NiMn (No. 123), -1.5% uniaxial strain along [001] by r²SCAN (remark: doubtful) → DOS near E_F (about ±0.4 eV) 0.651 states/eV per atom
stannite-type CFTSe, +0.5% biaxial strain in the (001) plane by r²SCAN → DOS near E_F (about ±0.4 eV) 0.250 states/eV per atom, max. atomic spin moment m_s 3.182 μ_B
CoCuGeSi (No. 6), -1.6% uniaxial strain along [010] by GGA-PBEsol → volume 12.9 Å^3/atom
WMoSe3Te (P3m1) by GGA-PBE → computed lowest direct bandgap 0.958 eV
AuCu₅Sn₄Bi₂ (No. 8), -0.75% biaxial strain in the (001) plane by r²SCAN → DOS near E_F (about ±0.4 eV) 0.362 states/eV per atom, half-trace of the in-plane stress tensor (compression negative) -1.183 GPa
MgZnSn₂O₆ (No. 8) by GGA-PBEsol → density ρ 5.799 g cm⁻³, mean nearest-neighbour (NN) spacing 1.997 Å, unit-cell parameter a 11.22 Å, cell parameter along the b axis 3.204 Å, cell length c 7.062 Å, conventional unit cell angle β 107.3 degrees
Ni₄AgZn₅ (No. 123) by GGA-PBE → volume 12.9 Å^3/atom
TiPtS₂Se₂ (No. 12) by r²SCAN+rVV10 (remark: doubtful: it includes the strain energy of another functional's geometry) → formation energy from the elements -0.85 eV/atom
WMoS₄, two-dimensional (2D) nanosheet by HSE06@PBE → computed band-gap energy 2.27 eV
Sr₂PtPd₃As₄ (No. 8) by GGA-PBE → unit-cell parameter a 11.17 Å, cell parameter along the b axis 4.476 Å, cell length c 9.030 Å, density ρ 7.939 g cm⁻³, mean nearest-neighbour (NN) spacing 2.683 Å, conventional unit cell angle β 113.6 degrees
Ni₆MoSi₆ (No. 191) by r²SCAN+rVV10 → formation energy from the elements -0.47 eV/atom
Sc₂CrN₂O₂ (No. 187) by MACE-MPA-0 (machine-learned potential) → volume 11.9 Å^3/atom
Hg3NF3 (Pm-3m) by GGA-PBE → computed band-gap energy 0.00 eV
Pd₅ZnSe (No. 123) by r²SCAN+rVV10 → formation energy from the elements -0.35 eV/atom
Ti2InC (P63/mmc) by GGA-PBEsol → unit-cell parameter a 3.108 Å, cell length c 14.03 Å, density ρ 6.300 g cm⁻³, mean nearest-neighbour (NN) spacing 2.330 Å, shortest Ti nearest-neighbour distance 2.106 Å, maximum distance from Ti to its first-shell neighbors 2.106 Å; vs experiment: a = 3.13, c = 14.06 Å (MAX phase), density = 6.2 g/cm³ (theoretical density from lattice parameters)
CdMn₃O₇ (No. 148) by PBE+U → unit-cell parameter a 7.719 Å, cell length c 16.01 Å